DFT results

Calculations on tetragonal Sc₂Ga₅InN₈ in P-42m, tetragonal with MACE-MPA-0 (machine-learned potential) yield a B0 of 128 GPa. With DFT (PBE), we obtain for orthorhombic Co₃Ir in Pmm2, orthorhombic a density of electronic states g(E) within roughly 0.2 eV on either side of the Fermi level of 1.137 states/eV per atom, a ⟨vF⟩ of 2.688 10⁵ m/s, a spin polarisation near the Fermi level of -6.86 % and a largest on-site spin moment of 1.753 μ_B. Calculations on YScGaN3 in P3m1 with GW (G0W0@PBE) yield a computed minimum direct band gap of 2.584 eV. With DFT (PBEsol), we obtain for monoclinic MoFeSi₂ in P2₁, monoclinic (biaxial ε∥ = +1%, (001) plane) a magnetic moment per atom of 0.1 μB per atom.